ordered Mg0.5Hg0.5Se (R3m, #160), +1% biaxial strain parallel to (10-10)
functional: LDA
c-axis lattice parameter: 20.69 angstrom
ρ_calc: 5.890 g/cm^3
average nearest-neighbor distance: 2.580 angstrom
minimum first-shell distance around Hg: 2.630 angstrom
distance from Hg to its farthest first-shell neighbor: 2.642 angstrom
relative change in the (10-10) interplanar spacing: -1.113 %

layered hexagonal aluminum nitride (P6_3/mmc, #194), -0.75% biaxial strain parallel to (10-10)
functional: GGA-PBE
c-axis lattice parameter: 4.155 angstrom
ρ_calc: 3.446 g/cm^3
average nearest-neighbor distance: 1.912 angstrom
minimum first-shell distance around N: 1.912 angstrom
distance from N to its farthest first-shell neighbor: 2.078 angstrom
relative change in the (10-10) interplanar spacing: 0.674 %
experimental value: unstrained AlN (point group 6mm, P63mc): density 3.26 g/cm³

Li2SrSnS4 (I-42m, #121), uniaxially strained by -1.2% along [100]
functional: GGA-PBEsol
c-axis lattice parameter: 7.872 angstrom
ρ_calc: 3.357 g/cm^3
average nearest-neighbor distance: 2.486 angstrom
minimum first-shell distance around Li: 2.432 angstrom
distance from Li to its farthest first-shell neighbor: 2.454 angstrom
average transverse strain: 0.394 %
experimental value: unstrained Li2SrSnS4 (tetragonal, I-42m): a = 6.659, c = 7.918 Å, density 3.296 g/cm³ (calculated from X-ray cell)

Cs4MnAs2Cl12 (R-3m, #166), uniaxially strained by +0.75% along [1-100]
functional: GGA-PBEsol
c-axis lattice parameter: 35.42 angstrom
ρ_calc: 3.542 g/cm^3
average nearest-neighbor distance: 2.646 angstrom
minimum first-shell distance around Cl: 2.334 angstrom
distance from Cl to its farthest first-shell neighbor: 2.734 angstrom
average transverse strain: -0.170 %